{"formula": "tetragonal chromium mononitride", "sg": "I4/mmm", "case": "-3% biaxial strain in the (001) plane", "xc": "r²SCAN", "net magnetic moment μ [μ_B/atom]": 0.00}
{"formula": "CeAl4", "sg": "I4/mmm", "xc": "r²SCAN", "net magnetic moment μ [μ_B/atom]": 0.19}
{"formula": "MnCrGa2", "sg": "Fm-3m", "xc": "GGA-PBEsol", "net magnetic moment μ [μ_B/atom]": 1.05}
{"formula": "tetragonal SnRuBa2O6", "sg": "P4/mmm", "xc": "LDA", "remark": "doubtful", "net magnetic moment μ [μ_B/atom]": 0.00}
{"formula": "FePtNi6", "sg": "P4/mmm", "xc": "GGA-PBEsol", "net magnetic moment μ [μ_B/atom]": 0.86}
{"formula": "hexagonal BiNi3Mn3P2", "sg": "P-6", "xc": "GGA-PBEsol", "net magnetic moment μ [μ_B/atom]": 0.95}
{"formula": "tetragonal FeSrNO2", "sg": "P4/mmm", "xc": "r²SCAN", "net magnetic moment μ [μ_B/atom]": 0.56}
{"formula": "hexagonal Fe4LaBaO7", "sg": "P6_3mc", "xc": "r²SCAN", "net magnetic moment μ [μ_B/atom]": 0.59}
{"formula": "Pb2FeTaO6", "sg": "Pmm2", "xc": "r2SCAN+rVV10", "remark": "not the ground state", "net magnetic moment μ [μ_B/atom]": 0.49}
{"formula": "cubic Cu2Ni", "sg": "Fm-3m", "case": "on the lattice of NiPt2", "xc": "LDA", "net magnetic moment μ [μ_B/atom]": 0.00}
{"formula": "orthorhombic ZnNi2Mn", "sg": "Pmmm", "xc": "r2SCAN+rVV10", "net magnetic moment μ [μ_B/atom]": 1.18}
{"formula": "TiNiSi-type NiMnGe", "xc": "optB88-vdW", "net magnetic moment μ [μ_B/atom]": 0.99}